DFT results

According to DFT-r2SCAN, protactinium uranium titanium oxide (PaUTiO₆) (space group Pc, monoclinic) has a calculated band gap of 0.0 eV.